Simulation summary

We ran DFT-PBEsol on RhNiCuZn (F-43m) and found that its bulk modulus is 196 GPa. When NbW3S5Te3 (P3m1) is calculated with r²SCAN+D3(BJ)-ATM+SOC, the density of states within about 0.4 eV of the Fermi level is 0.271 states/eV per atom. We ran rVV10 on TiMoS2Se2 (Pm) and found that its density of states within about 0.4 eV of the Fermi level is 0.296 states/eV per atom. When Mg4Zn4S3O2SeTe2 (Pmm2) is calculated with DFT (LDA) (remark: doubtful: it includes the strain energy of another functional's geometry), the energy of mixing from Zn8S3O2SeTe2 and Mg8S3O2SeTe2 in the Pmm2 structure is 11.00 meV/atom. We ran DFT-PBEsol on Pb substituting for Si in C54 TiSi2 (Fddd) (1 in every 24 substituted) and found that its substitution energy is 2.59 eV. When the (100) Ni7Al surface (I4/mmm) (5.2 Å thin film) is calculated with DFT-HSE06 (remark: doubtful: the cells may be in different spin or electronic states, so their differences needn't come from the stated change), the work function is 4.26 eV. When Zr substituting for Hf in Hf2Ta2AlC3 (P63/mmc) (doped with 6.25% zirconium) is calculated with r²SCAN+SOC, the density of states within about 0.4 eV of the Fermi level is 0.243 states/eV per atom. When MnSbS2Cl (Pnma) is calculated with DFT-r2SCAN (remark: not the ground state), the calculated widest gap near the Fermi level is 1.368 eV and the calculated gap between filled and empty levels is 1.368 eV.